Compound, Space group, System, Theory, Remark, Result
Ge4SSe3, Pm, -, rev-vdW-DF2, -, E_form -0.28 eV/atom
orthorhombic ordered In0.75Ga0.25P, Pmmm, pressure: 3 GPa, DFT (PBE), doubtful, D(E) averaged from about 0.2 eV below to about 0.2 eV above EF 0.369 states/eV per atom
tetragonal Ba2ScTaO6, P4/mmm, -, DFT (PBE), -, mass density 6.907 g/cm^3; mean nearest-neighbour distance 2.186 Å; cell length a 4.132 Å; lattice parameter c 8.402 Å; average nearest-neighbor distance at the 6-coordinate Sc site 2.123 Å
orthorhombic La2ScMo, Pmm2, -, DFT-LDA, -, E_form 0.47 eV/atom
cubic ordered Ba0.5Sr0.5TiO3, Fm-3m, uniaxial strain ∥ [111]: -0.75%, PET-OMat-S (machine-learned potential), -, mean atomic volume 12.6 Å³/atom
rhombohedral Ti2N, R-3m, -, DFT (PBE), -, D(E) averaged from about 0.2 eV below to about 0.2 eV above EF 0.795 states/eV per atom; mean magnitude of the group velocity on the Fermi surface 3.059 10⁵ m/s
rhombohedral ordered Na0.5Li0.5NbO3, R3, -1% equibiaxial strain in (10-10), PET-OMAD-S (machine-learned potential), -, mean atomic volume 11.2 Å³/atom
cubic ScSn3Si4, Pm-3m, +0.75% equibiaxial strain in (001), DFT (PBEsol), -, calculated VBM–CBM gap 0.00 eV
hexagonal LaOs3Si2, P6/mmm, uniaxial strain ∥ [11-20]: +2%, PET-OMat-S (machine-learned potential), -, strain-induced change in total energy 3.558 meV atom⁻¹; σ_uniaxial (tensile > 0) 3.357 GPa
GeInSbTe4, -, "isolated sheet, constrained to the GeBiSbTe4 lattice", HSE06 hybrid DFT, -, calculated minimum direct band gap 1.170 eV
γ′-Ni3Al, Pm-3m, +2.4% uniaxial strain along [001], MEAM (force field), -, strain-induced change in total energy 3.160 meV atom⁻¹; σ_uniaxial (tensile > 0) 3.764 GPa
MoCrNi2, P4/mmm, +1.2% biaxial strain in the (001) plane, DFT (PBE), doubtful, cell length a 2.581 Å; lattice parameter c 7.410 Å; mass density 8.923 g/cm^3; mean nearest-neighbour distance 2.526 Å; d_min(Mo–first shell) 2.581 Å; maximum first-shell bond length around molybdenum 2.698 Å